First-principles data

Within PBEsol, Zr2GaC (R-3m) is found to have a polycrystalline longitudinal elastic wave velocity vl of 6.072 km s⁻¹, a shear sound speed (polycrystalline) of 3.525 km s⁻¹ and a ΘD (elastic) of 457.8 K.
Within r2SCAN, Cl2F4KPdRb2 (I4/m, No. 87) is found to have a cell volume per atom of 22.4 Å3/atom.